DFT results

crystal  space group  system  functional  remark  result
Mo  Im-3m  adsorbed atomic Br on the (110) surface, unreconstructed, with the step along [1-11], on the vicinal (5 4 -1) surface with terraces 11.5 Å wide, one Br per 8.1 Å of step  RPBE on rescaled PBEsol geometries  the same calculation in r2SCAN+rVV10 missed its lab check  binding energy to the step (from its best terrace site to its best step site, positive if it gathers at steps) 0.36 eV; change in the step energy per length (on moving the Br from the terrace to the step) -44 meV/Å; log10 of the ratio of its best step site's occupancy to its best terrace site's (dilute Boltzmann estimate at 25 °C) 6.1; log10 of the ratio of its best step site's occupancy to its best terrace site's (dilute Boltzmann estimate at 200 °C) 3.9; log10 of the ratio of its best step site's occupancy to its best terrace site's (dilute Boltzmann estimate at 400 °C) 2.7
Rh  Fm3̄m, cubic  Co impurity on the (111) surface, close-packed B step (triangular riser) of the non-reconstructed (332) vicinal face, 12.3 Å terrace width, Co line density 1 per 8.0 Å of step  LDA on rescaled PBEsol geometries  the same calculation in r2SCAN+rVV10 missed its lab check  binding energy to the step (from its best terrace site to its best step site, positive if it gathers at steps) 0.14 eV; change in the step energy per length (on moving the Co from the terrace to the step) -17 meV/Å; log10 of the ratio of its best step site's occupancy to its best terrace site's (dilute Boltzmann estimate at 25 °C) 2.3; log10 of the ratio of its best step site's occupancy to its best terrace site's (dilute Boltzmann estimate at 200 °C) 1.5; log10 of the ratio of its best step site's occupancy to its best terrace site's (dilute Boltzmann estimate at 400 °C) 1.0